Simulation summary

Crystal	Space group	Case	Functional	Result
HfW₂C₃	No. 164	-	WC	density of states within about 0.2 eV of the Fermi energy 0.450 states/eV per atom
AuAg2	C2/m	-0.75% biaxial strain in the (001) plane	r²SCAN	density of states within about 0.2 eV of the Fermi energy 0.243 states/eV per atom; energy relative to the unstrained structure 0.826 meV/atom; average in-plane normal stress (+ tensile, − compressive) -1.035 GPa